Computed values

hexagonal TmLa (P-6m2)
functional: MACE-MPA-0 (machine-learned potential)
volume: 34 Å³/atom

ZrS2 (Pca21)
functional: GFN1-xTB (tight binding)
volume: 20 Å³/atom

InGa2AlO6 (R3)
functional: SevenNet-l3i5 (machine-learned potential)
volume: 10 Å³/atom

monoclinic Ga2ScInN4 (P2/m)
functional: rSCAN
volume: 11 Å³/atom